Crystal & System & Theory & Remark & Energy relative to the antipolar Pbca phase [meV per formula unit] \\
\hline
non-polar orthorhombic Hf$_{0.5}$Zr$_{0.5}$O$_2$ (space group Pbcn) doped with 12.5 cat.% Si & cell and ions relaxed to zero stress, single Hf$_{14}$Zr$_{14}$Si$_4$O$_{64}$ SQS cell & DFT (r2SCAN) & not checked against measurements & -73.9 \\
P42/nmc tetragonal ZrO$_2$ containing 37.5% cerium on the metal sites & cell and ions relaxed to zero stress, single Zr$_{20}$Ce$_{12}$O$_{64}$ SQS cell & DFT (r2SCAN) & the same calculation in r2SCAN+rVV10 missed its lab check; the antipolar phase is strongly distorted & -33.1 \\